DFT results

DFT (PBEsol) run on single tin atom on the (111) face of gold (remark: the same calculation in r2SCAN+rVV10 missed its lab check on metal adatoms) finished: adsorption energy from the free atom (negative if bound) = -3.897 eV
HSE06 on r²SCAN+rVV10 geometries run on antipolar orthorhombic (Pbca) ZrO2 with uncompensated vacancies on 3.12% of the O sites, clamped to the polar phase's (001) plane at +2% biaxial strain, in its own lowest orientation, Zr32O62 cell (remark: not checked against measurements) finished: energy relative to the polar Pca21 film = -9.5 meV per formula unit
DD-r²SCAN run on monoclinic ZrO2 [P21/c], Cl on O's site next to Ta on Zr's site, in its lowest form at each charge (remark: the supercell may bias an open shell's anisotropy; not checked against measurements) finished: slope of the formation energy with tensile biaxial strain in the (001) plane (charge +1, Fermi level at the valence band top) = -181 meV/%, slope of the formation energy with tensile strain under uniaxial stress along [100] (charge +1, Fermi level at the valence band top) = 42 meV/%
r2SCAN meta-GGA run on RuAl [Pm-3m], Os migration by the vacancy mechanism, on Al's site, paired with a vacancy of Al (remark: this method missed its lab check; an upper bound; a lower path may be missing; the vacancy wasn't relaxed in its final electronic state) finished: activation energy of diffusion at a fixed vacancy concentration = 3.74 eV
r²SCAN+rVV10 run on initially clean rutile GeO2(110) with 1.9 O atoms per nm² each replaced by 2 Cl atoms, 1.07 nm^2 surface supercell (remark: sensitive to the slab's thickness) finished: highest occupied level of the slab's upper half (relative to vacuum) = -7.99 eV, lowest unoccupied level of the slab's upper half (relative to vacuum) = -5.34 eV
r²SCAN on HSE06 geometries run on m-hafnium dioxide, Ir interstitial defect, charge +2, spin 1/2, about Ci symmetry, nucleus: O with 1 Ir at 2.01 Å and 3 Hf at 2.13 to 2.23 Å, 2.01 Å from the atom with the most spin, mean of 2 alike finished: quadrupole coupling eQVzz/h of ¹⁷O = -4.97 MHz, net spin on the atom (in its Voronoi cell) = 0.019 electrons
r²SCAN-D4//rev-vdW-DF2 run on solid Rh(C10H16)(C5Me5) (C10H16 has SMILES CC1=C(C)C(C)C(C)=C1C), Pbca molecular crystal, 8 f.u. per primitive cell (remark: the same calculation in rev-vdW-DF2 missed its lab check on differences between like compounds) finished: static sublimation energy (no vibrations) = 95.6 kJ/mol, sublimation enthalpy at 298 K (estimated as the static energy minus 2RT) = 90.6 kJ/mol, D4 dispersion part of the static sublimation energy = 69.7 kJ/mol
HSE06 hybrid DFT run on B3 aluminium antimonide, Li-on-Al substitution, chemical potentials referenced to the elemental phases (remark: not checked against measurements) finished: formation energy with Fermi level in mid gap = 0.53 eV, most stable charge with Fermi level in mid gap = -2 e, formation energy with Fermi level at valence band top (charge -1) = 1.70 eV, formation energy with Fermi level at valence band top (charge -2) = 2.29 eV
r2SCAN meta-GGA run on monoclinic gallia, pair made of a S-on-O substitution and a vacancy on the Ga sublattice, Ga site with 4 O neighbours at a mean 1.84 Å and O site with 3 Ga neighbours at a mean 1.91 Å, magnetic moment 0 μ_B at q = -1 and 1 μ_B at q = -2, metastable configuration at q = -1 (remark: the same atoms are lower as another defect; a lower electronic state was found; one charge is never the lowest (negative U); from an extrapolated curve; such values missed their lab check) finished: relaxation energy (charge -2, from the geometry of charge -1) = 2.95 eV
r²SCAN ΔSCF on HSE06 geometries run on N-incorporated SiO2 on 4H-SiC(11-20), Si atom (bonded to 1 H at 1.49 Å and 4 O at 1.67 to 1.75 Å; bonded to the added H; 3.5 Å into the amorphous SiO2 from the interface) at interstitial H (charge -1; 3.5 Å into the amorphous SiO2 from the interface) in a stack (remark: atoms' shifts narrowly missed their lab check; one small model of the interface; the frozen core made Si's shifts 12% too large in test molecules; includes this model's interface dipole) finished: core-level Si 2p binding-energy shift (relative to the mean line inside the 4H-SiC without the defect) = 0.69 eV
r²SCAN + one-dimensional multiphonon theory with HSE06 coupling run on antiferrodistortive strontium titanium oxide, Ag-on-Ti substitution, total magnetic moment 2 μB for q = -1 and 1 μB for q = -2 (remark: the carrier changes its orbital on the way; depends on the cell's size; may include a distortion of the host itself; from an extrapolated curve; depends on where the coupling is taken; such values missed their lab check badly, and real capture can be far faster) finished: direct multiphonon capture cross-section at 300 K (electron capture at charge -1) = 3.2e-15 cm²
ωB97M-V/SMD//B3LYP-D4 run on first transition state in the aqueous cleavage of the Mo-N bond of MoO2(OH)-NHMoO2OH (a cluster model of the oxidised surface of a nitride of Mo) by H2O2 (keeping its O-O bond), 3 further explicit waters, etchant at 1 mol/L, a path on which the metal first binds the new group; at this point: Mo-O forms finished: Mo-N Wiberg bond order (bond to the leaving group) = 0.53, intrinsic atomic orbital charge on the central Mo = 1.83 e, intrinsic atomic orbital charge on the leaving N = -0.95 e, Mo-O Wiberg bond order (forming bond) = 0.04
optB88-vdW//rev-vdW-DF2 run on the reaction Sc(MeCp)3(g) + 1/2 Si2H6(g) → ScSi(s) + 3 cyclo[C(CH2)CHCHCHCH](g) + 3 H2(g) (remark: this method missed its lab check, putting depositions too far uphill) finished: electronic reaction energy = 5.42 eV, reaction free energy with each gas at 1 bar (200 °C) = 1.98 eV, reaction free energy with each gas at 1 bar (300 °C) = 1.38 eV, reaction free energy with each gas at 1 bar (400 °C) = 0.78 eV
RPBE on r²SCAN geometries run on molybdenum monocarbide [#187], vacancy-mediated migration of Sn, substitutional on the C site, paired with V_C (remark: not checked against measurements) finished: solute-vacancy binding energy (positive if they attract) = 0.37 eV
HSE06 hybrid DFT run on an Al vacancy near the interface of SiO2 on the polar faces of Al0.25Ga0.75N, 1.4 Å into the Al0.25Ga0.75N from interface 2, the N face, (000-1), of Al0.25Ga0.75N against SiO2, at a site bonded to 4 N (remark: one site in one model) finished: net spin moment (charge state +2) = 1 μB, shortest distance across the vacancy, N-N (charge state +2) = 1.17 Å, largest Hirshfeld spin of one atom, on N (charge state +2) = 0.52 μB
r²SCAN on r²SCAN+rVV10 geometries run on theta-Al2O3 (-201) slab model (space group C2/m, 4 cation layers, no substrate), indices based on a 11.8 × 2.9 × 5.6 Å unit cell, bare surfaces (remark: not checked against measurements) finished: surface energy (mean of both faces) = 1.46 J/m2